Crystal & Symmetry & System & Theory & Vacancy formation energy of the most electronegative element [eV] & Vacancy-induced change in total magnetic moment [μB] \\
\hline
Na$_3$MgH$_5$ & P4/mbm & V$_{\mathrm{H}}^{×}$ & r2SCAN & 1.12 & 1 \\